Q: What does r²SCAN give for interstitial O in amorphous In-Ga-Zn oxide (In:Ga:Zn = 3:2:1) (at a site where it rests at charge 0 as a peroxide ion, with O bonded to Ga at 1.94 Å, Ga at 2.00 Å, and O bonded to Zn at 1.97 Å, Zn at 2.35 Å, Fermi level at the conduction band minimum, against ½O2) (remark: a learned potential made the glass; not checked against measurements, and a related check on crystals missed; one site in one model)?
A: The formation energy of the defect in the 0 charge state is 1.04 eV and the formation energy of the defect in the -2 charge state is -0.43 eV.

Task: estimate the optB88-vdW//rev-vdW-DF2 result for Al(dmap)(CH3) adsorbed on Cu(111) (dmap: 1-dimethylamino-2-propoxide) (remark: the same calculation in rev-vdW-DF2 missed its lab check).
Answer: formation energy relative to Al(s), CH4(g), H2O(g), NH3(g) and H2(g) 2.11 eV

Task: estimate the optB88-vdW//rev-vdW-DF2 result for TaCl2 surface species on an Al3Ta(110) slab with aluminum termination (remark: the same calculation in rev-vdW-DF2 missed its lab check).
Answer: energy of formation from Ta(s), HCl(g) and H2(g) -2.40 eV

Q: What does DD-PBE0 give for interstitial F in amorphous In-Ga-O with an In/Ga atomic ratio of 1/1 (site of a twofold-coordinated fluoride anion at charge -1, F–In distances of 2.16 and 2.18 Å, Fermi energy at the conduction band edge, with respect to ½F2) (remark: a learned potential made the glass; not checked against measurements; one site in one model; includes a lasting rearrangement of the glass)?
A: The formation energy of the defect in the -1 charge state is -3.58 eV.

Task: estimate the optB88-vdW//rev-vdW-DF2 result for CHCHC/Ru(10-11) (remark: the same calculation in rev-vdW-DF2 missed its lab check).
Answer: E_form using CH4 gas and H2 gas as references 2.34 eV

Task: estimate the optB88-vdW//rev-vdW-DF2 result for Hf(CH3)Cp adsorbed on Si-terminated HfSi(210) (axes b < c < a) (remark: the same calculation in rev-vdW-DF2 missed its lab check).
Answer: energy of formation from Hf(s), CH4(g) and H2(g) 3.86 eV

Q: What does HISS give for vacant O site near the boundary between non-crystalline HfO2 and non-crystalline InGaZn4O7 (d = 0.8 Å from interface 2 into a-HfO2, local coordination 3 × Hf, EF = EV (a-InGaZn4O7), μ ref. O2 molecule) (remark: one site in one model; the defect moves or rebonds away from this site; not converged with the cell's size; a lower structure may be missing; not checked against measurements)?
A: The formation energy, charge state +2 is -3.05 eV.

Task: estimate the rev-vdW-DF2 result for the adsorbed Ta(NH3)Cl species on the N-terminated (10-11) facet of ε-phase TaN (remark: this method missed its lab check; some starts fell apart, so it may be short-lived).
Answer: formation energy taking Ta(s), HCl(g), NH3(g) and H2(g) as the reference states -2.68 eV